Within PBEsol on rescaled r²SCAN geometries, Br trapped at a vacancy of Ta in TaN (space group P-62m) (the lowest of the inequivalent Ta sites, Br next to 6 N and 1 Ta, including the vacancy's formation, Br taken from HBr with release of H2, removed Ta referred to the pure element) (remark: not checked against measurements) is found to have a solution energy (without zero-point energy) of 7.18 eV and a solution energy (with zero-point energy from r2SCAN) of 7.19 eV.

An ordered monolayer of the carboxylic acid C7HF5O2 (R-COOH → RCOO* + ½ H2, R = pentafluorophenyl) on pristine (110) facet of Ta (coverage 3.72 molecules nm⁻², 2 per surface cell) was studied in rev-vdW-DF2 (remark: not checked against measurements; a carboxylate has bent over, and binds through its carbon too), where its reaction energy per molecule (from the uncoated surface and the gas, negative if favourable) equals -3.79 eV and its reaction energy per area (from the uncoated surface and the gas, negative if favourable) equals -14.1 eV/nm².

Within rev-vdW-DF2, the reaction Ti(CH3)Cl3* + AlCl2* → Ti(CH3)Cl2* + AlCl3* on Al-terminated Al3Ti(110) (remark: this method missed its lab check) is found to have an activation barrier from the separately adsorbed reactants of 0.37 eV.

A Zn atom (bonded to 4 O; 3.39 Å from the defect) at an O vacancy (charge +2; the missing O was bonded to 1 In, 2 Ga and 1 Zn; nearest metals Zn at 2.2 Å, Ga at 2.3 Å, Ga at 2.4 Å, In at 2.5 Å and Zn at 3.4 Å) in amorphous In-Ga-Zn-O (In:Ga:Zn = 3:1:2) was studied in LAK on r²SCAN geometries (remark: such values missed their lab check; a learned potential made the glass), where its quadrupole coupling C_Q of ⁶⁷Zn equals 30.1 MHz.